Calculated properties

At the r2SCAN molecular dynamics level, one impact of a neutral 25 eV F atom on MoS2 (monolayer) (incident along the normal, aimed at a point 0.1 Å from the highest Mo atom, on a line that passes 1.77 Å from S at the top and 1.80 Å from S at the top, slab at 0 K) (remark: not checked against measurements; one trajectory, not a mean) shows a kinetic energy of the reflected F of 6.64 eV, a share of its energy that the reflected F keeps of 26.6 %, an exit angle of the reflected F (from the normal) of 18 degrees and a scattering angle of the reflected F (from its incident direction) of 162 degrees.